DFT results

Mo₃VSe₇Te in Cm, No. 8 | rVV10 | V/N 22 Å^3/atom